Calculated properties

At the PBEsol (partly with r2SCAN force constants) + T-matrix level, Hf_{Zn} in indium gallium zinc oxide (ZnInGaO₄) [R3m] (ordered model, q = +2) (remark: not checked against measurements; the defect's scattering is probably a little low; a charged defect's resonance can depend on the cell's size; the real, disordered material conducts heat much less well) shows a lowest phonon resonance frequency (sharp or broad resonance) in the scattering phase shifts of 2.5 THz.
According to r2SCAN meta-GGA, the Cl-N pair (Cl on Mo's site and interstitial N) in Mo [Im-3m] (108-site supercell, 2.78 Å apart, sharing no host neighbours, N beside 5 Mo) has a change in relaxation volume upon pair formation of 0.8 Å³, a maximum host-atom displacement of 0.35 Å, a q_Bader(Cl) of -0.77 e, a nearest Cl–Mo separation of 2.44 Å, an off-centre shift of chlorine relative to its lattice site of 0.48 Å and a q_Bader(N) of -1.44 e.
According to LAK on r2SCAN geometries, an O atom (bonded to 2 In and 1 Ga; to 3 In and 1 Ga without the defect; 2.66 Å from the defect) at an O vacancy with one H 3.6 Å away (charge -1; as H on metal; the missing O was bonded to 2 In, 1 Ga and 1 Zn; the metals nearest to the vacant site are Zn at 1.8 Å, In at 1.8 Å, Zn at 2.5 Å, In at 2.7 Å and In at 3.5 Å) in amorphous 4:1:1 indium-gallium-zinc oxide (remark: such values missed their lab check; a learned potential made the glass; it may ionize in a larger cell; metals trap two of the electrons, and in HSE06 such forms are almost never as stable as charge +1) has a nuclear quadrupole coupling constant C_Q of ¹⁷O of 3.40 MHz.
According to r2SCAN on r2SCAN+rVV10 geometries, intact adsorbed (2,4-dimethylpentadienyl)(ethylcyclopentadienyl)ruthenium on β-Si3N4(0001) with 6.0 NH2 and 6.0 NH per nm² (coverage 0.67 per nm²) has a vacuum level (VL) shift due to the adsorbate, referenced to the adsorbate-free surface of -0.23 eV.
According to DFT (PBEsol), Pnma NiSi(010) ∥ TaN(0001) (WC-type, Ta-terminated) coincidence interface with Si on an Ni site (1 antisite/1.42 nm², 5:19 surface-cell match, twist angle 7.4°, strain in TaN of 3.5% and -3%) (remark: the same calculation in r2SCAN missed its lab check; an idealized interface, with no sites tried inside the TaN; the conductor would break within itself first) has a Rice–Wang ΔW_sep per antisite atom, antisite on the TaN fracture surface (negative = embrittling) of -0.07 eV.
At the r2SCAN+rVV10 level, Bi single atom on a free-standing 1H-WS₂ monolayer with a single O-for-S substitution in the top S layer (remark: not checked against measurements; assumes that the spin changes freely) shows a permeation barrier through the sheet from the upper side, relative to the adsorption site where the atom lands of 8.89 eV and an energy barrier for penetration through the sheet from below, measured from the landing site of 8.77 eV.
At the rev-vdW-DF2 on r2SCAN+rVV10 geometries level, the reaction Si-O + NH3 → Si-NH2 + H-O of one molecule with one Si-O bond in ZrSiO₄ in non-crystalline form (at the bond with the lowest TS energy found) (remark: barely checked against measurements; a learned potential made the glass; probably about 0.2 eV too low, to judge by coupled cluster on molecules; the search is unsure in glasses with a metal; a higher saddle may lie on the way; includes the molecule's move from another atom, where it may react more easily) shows an activation energy Ea from the lowest-energy pre-reaction state at the bond of 1.28 eV.
At the r2SCAN+rVV10 level, GaMe3 adsorbed on Si(111), with one OH on each top Si atom (adsorbed as the whole molecule, 0.87 per square nanometre) (remark: an idealized termination) shows a closest bonding distance of adsorbate Ga to surface O of 2.20 Å and a largest Ga-C bond length change upon adsorption of 0.015 Å.